{"compound": "InAs2Se6", "space_group": "C2/c", "method": "r2SCAN+rVV10", "calculated E_gap [eV]": 0.00}
{"compound": "Al3Se4", "space_group": "P-43m", "method": "r2SCAN+rVV10", "lowest of the three principal plasma energies [eV]": 3.95, "second-largest principal plasma energy ħω_p as a fraction of the largest": 1, "total solar absorptance of a smooth, flat surface [%]": 51, "visible light transmittance of a film 10 nm thick [%]": 94, "localized surface plasmon resonance quality factor −ε_1/ε_2 at 633 nm": 0.00, "reflectivity at 633 nm [%]": 1}
{"compound": "Y2FeSi2", "space_group": "C2/m", "method": "DFT-r2SCAN", "largest site-resolved magnetic moment [μ_B]": 2.40, "μ_0M_s [T]": 0.00, "spin polarization ratio at the Fermi energy (absolute value) [%]": 0.00, "ferromagnetic stabilization energy relative to the lowest competing magnetic order [meV per magnetic atom]": -72}
{"compound": "BaCu2Al3", "space_group": "Cmcm", "method": "DFT-r2SCAN", "lowest principal value of ρ_e-ph at room temperature from the r2SCAN functional [μΩ-cm]": 15.32}
{"compound": "Sc5Ge3", "space_group": "P6_3/mcm", "method": "DFT-PBEsol", "300 K nanowire resistivity for a square cross section 8 nm on a side [μΩ-cm]": 112.7}
{"compound": "α-trisilicon tetranitride", "method": "derived from the Bethe-Salpeter equation (on r2SCAN's bands, from G0W0's gap), with any spin-orbit correction", "lowest bright exciton energy (incl. any SOC shift) [eV]": 6.89}
{"compound": "La2MgNiO6", "space_group": "R-3", "method": "r2SCAN+U+rVV10", "shear modulus G [GPa]": 76, "elastic modulus [GPa]": 200}
{"compound": "Cd4BeSe5", "space_group": "I-4", "method": "DFT-r2SCAN", "incompressibility [GPa]": 56}
{"compound": "calcium hexafluoroplatinate(IV)", "space_group": "R-3", "method": "optB86b-vdW", "density [g cm⁻³]": 5.06, "energy relative to competing phases [meV atom⁻¹]": -89, "experiment": "density 4.86 g/cm³ (LiSbF6 type, powder)"}
{"compound": "Gd3GaS6", "space_group": "Cmc21", "method": "DFT-r2SCAN", "density [g cm⁻³]": 5.19, "energy relative to competing phases [meV atom⁻¹]": -18, "cohesive energy per atom [eV per atom]": 5.25}
{"compound": "ZnTeO4(001) slab", "space_group": "P2_1/c", "method": "r2SCAN+rVV10", "surface formation energy [J/m^2]": 1.24}
{"compound": "Y2Ni", "space_group": "Pnma", "system": "(210) surface, no spin", "method": "DFT-r2SCAN", "surface formation energy [J/m^2]": 1.15}
{"compound": "Na4Cu3FeO8", "space_group": "R-3m", "method": "DFT-r2SCAN", "V/N [Å3/atom]": 10.2}
{"compound": "Mn5Ga3", "space_group": "P6_3/mcm", "method": "r2SCAN+DMFT at 600 K with a fixed double counting", "visible light transmittance of a 10 nm metal film (DMFT) [%]": 26, "PM-phase bandgap E_g in the DMFT calculation of optical spectra [eV]": 0.0, "ratio of DMFT to DFT optical spectral weight up to 0.5 eV [%]": 65, "DMFT absorption coefficient at 5000 nm [per μm]": 20.4, "5000 nm optical reflectivity within DMFT [%]": 78, "DMFT solar absorptance of a flat surface [%]": 46}
{"compound": "ZnGa2GeN4", "space_group": "Pmn21", "system": "temperature: 600, bands: hse06, carriers: holes, doping: 19", "method": "derived from AMSET without the carriers' screening of phonons (r2SCAN's bands fitted to HSE06's, with spin-orbit coupling), and from the phonons' Boltzmann equation (r2SCAN)", "p-type zT_max at 600 K with κ_lat extrapolated from 300 K": 0.0166}
{"compound": "ScTi2W", "space_group": "P4/mmm", "system": "treated as non-magnetic", "method": "DFT-r2SCAN", "V/N [Å3/atom]": 18.5}
{"compound": "silicon(IV) selenide", "space_group": "P2_1/c", "system": "wavelength: 280, thickness: 2000, diameter: 50, bias: 3, gap: HSE06, bands: semilocal", "method": "HSE06, with r2SCAN's spin-orbit correction", "calculated absorber energy bandgap (E_g) in the photodiode [eV]": 3.08}
{"compound": "kesterite Ag2ZnGeS4", "space_group": "I-4", "method": "DFT-r2SCAN", "density [g cm⁻³]": 4.66, "energy relative to competing phases [meV atom⁻¹]": -14, "cohesive energy per atom [eV per atom]": 3.35, "experiment": "Ag2ZnGeS4 (tetragonal): density 4.6799 g/cm³ (calculated from X-ray lattice parameters)"}
{"compound": "SrCa2Zn2", "space_group": "Cmmm", "method": "DFT-r2SCAN", "density [g cm⁻³]": 3.12, "energy relative to competing phases [meV atom⁻¹]": 11, "cohesive energy per atom [eV per atom]": 1.97, "D(E_F) [per eV per atom]": 0.78}
{"compound": "TbZnPO", "space_group": "P4/nmm", "method": "DFT-r2SCAN", "V/N [Å3/atom]": 16.4}
{"compound": "CaGeTe2", "space_group": "R-3m", "system": "wavelength: 940, thickness: 800, diameter: 10, bias: 2.8, gap: HSE06, bands: hse06", "method": "a photodiode's simulation (drift-diffusion, with HSE06's gap and carriers and r2SCAN+rVV10's spectrum)", "remark": "for evenly absorbed light, since the calculation absorbs none", "photodiode f_3dB [GHz]": 7.59, "saturation photocurrent per unit area [A/cm²]": 13741.1}
{"compound": "Sb4Te3Se3", "space_group": "P21/m", "method": "PBEsol, with HSE06's band energies", "momentum relaxation time τ_m for holes [fs]": 19, "hole mobility μ_h along the most favorable axis, calculated with full matrix elements [cm²/Vs]": 100, "magnitude of the Seebeck coefficient at a hole concentration of 10¹⁸ cm⁻³ in that model [uV/K]": 460, "HSE06 valence-band density-of-states mass [m₀]": 1.03, "μ(m*_DOS/m_0)^(3/2) for holes [cm²/Vs]": 72}
{"compound": "CaLa2Se4", "space_group": "Fd-3m", "method": "G₀W₀@r2SCAN (with r2SCAN's spin-orbit coupling added)", "calculated E_g,dir − E_g (G0W0+SOC) [eV]": 0.00}
{"compound": "CdZn3S4", "space_group": "I-42m", "system": "(102) surface", "method": "r2SCAN+rVV10", "surface formation energy [J/m^2]": 0.65}